DFT results

formula, system, functional, reactant Nb-O distance to the leaving group [Å], total Mayer-Wiberg bond order to the leaving ligand, relaxed force constant of the bond that breaks [N/m], atoms-in-molecules (AIM) charge on the leaving ligand in the reactant [e], vertical electronic dissociation energy (unrelaxed fragments) [kJ/mol]
gas-phase reaction Nb(OH)5 → Nb(OH)4 + OH, -, PBE0-D3(BJ), 1.946, 0.85, 273, -0.61, 470
gas-phase reaction Nb(OEt)5 → Nb(OEt)4 + OEt, -, PBE0-D3(BJ), 1.913, 0.89, 302, -0.58, 448
gas-phase reaction NbCl4(OMe) → NbCl4 + OMe, -, PBE0-D3(BJ), 1.835, 1.15, 441, -0.42, 398
the gas-phase reaction NbF5(thf) → NbF5 + THF, thf: tetrahydrofuran, PBE0-D3(BJ), 2.213, 0.31, 113, 0.12, 152